Simulation summary

molybdenum difluoride dioxide (MoO2F2) in Pmn21, no spin by r2SCAN+rVV10 -> volume 18.2 Å³ per atom
Hg1 Mg2 O3 in C2/m by r2SCAN+rVV10 -> volumetric mass density 7.09 g/cc, cohesive energy (E_coh) 4.30 eV/atom
K5SiN3 in P-4m2 by DFT (r2SCAN) -> volumetric mass density 1.09 g/cc, energy relative to competing phases 63 meV per atom, cohesive energy (E_coh) 2.95 eV/atom, Fermi-level density of states 0.41 per eV per atom
Nb2Mn in I4/mmm, (105) surface, no spin by DFT (r2SCAN) -> γ_surf 2.69 J/m^2
calcium scandate (CaSc2O4) in Pnma by r2SCAN+rVV10 -> formation energy -3.76 eV/atom
Be3SiB2 in P42/nmc by DFT (r2SCAN) -> elastic shear modulus 193 GPa, Young's modulus E 416 GPa
Bi2GeS5 in C2/c by r2SCAN+rVV10 -> theoretical direct band gap 1.85 eV
Ba5 Ge1 N2 in Pm by DFT (r2SCAN) -> magnetic moment 0.00 μ_B/atom
Ga2SiN3 in I-4m2 by DFT (r2SCAN) -> magnetic moment 0.00 μ_B/atom
Cu1 F6 Na2 Ni1 in P21/c, element: Ni by PBEsol+U+V (U and V by linear response) -> Eg (PBEsol+U+V) 4.51 eV
O2 Pb1 Zr3 in P63/mmc by r2SCAN+rVV10 -> formation energy -1.87 eV/atom
Co3 Mn1 Se4 in P-3m1 by r2SCAN+rVV10 -> volumetric mass density 6.97 g/cc, energy relative to competing phases 77 meV per atom, cohesive energy (E_coh) 4.04 eV/atom, Fermi-level density of states 0.41 per eV per atom
As1 Cu3 P1 in R-3m by r2SCAN+rVV10 -> volume 15.1 Å³ per atom
zinc-blende cobalt(II) oxide by r2SCAN+U -> volumetric mass density 5.25 g/cc [observed: CoO (phase not stated): density = 6.45 g/cm³ (cubic)]
La11CoNiSb10Te in P1 by DFT (r2SCAN) -> volumetric mass density 6.34 g/cc, cohesive energy (E_coh) 4.74 eV/atom, Fermi-level density of states 0.26 per eV per atom
Ni1 Si1 Zr1 in F-43m by DFT (r2SCAN) -> formation energy -0.88 eV/atom
Cu1 Fe3 Pt4 in P4/mmm by DFT (r2SCAN) -> volumetric mass density 15.18 g/cc, energy relative to competing phases 14 meV per atom, cohesive energy (E_coh) 5.40 eV/atom, Fermi-level density of states 0.51 per eV per atom
As8 Co1 Fe1 Ru2 in P2/m by DFT (r2SCAN) -> elastic shear modulus 114 GPa, Young's modulus E 272 GPa
InGa3Se6 in P1 by r2SCAN+rVV10 -> formation energy -0.68 eV/atom
EuTiCr3As5 in P63/mmc by DFT (r2SCAN) -> largest atomic magnetic moment 6.70 Bohr magnetons, saturation magnetization 0.00 T, unsigned degree of spin polarisation at EF 0.00 %, energy gain of the FM state over the most stable alternative spin configuration -71 meV per magnetic atom
Co1 Ge2 Pd3 in P-62m by DFT (r2SCAN) -> volumetric mass density 10.04 g/cc, energy relative to competing phases 55 meV per atom, cohesive energy (E_coh) 4.48 eV/atom, Fermi-level density of states 0.27 per eV per atom
Mg2 Sc1 Si2 in Pmc21 by DFT (r2SCAN) -> magnetic moment 0.00 μ_B/atom
Mn3InGaAs4 in Pm by r2SCAN+rVV10 -> theoretical band gap 0.00 eV
Co6 Si1 W6 in R-3m by DFT (r2SCAN) -> elastic shear modulus 185 GPa, Young's modulus E 465 GPa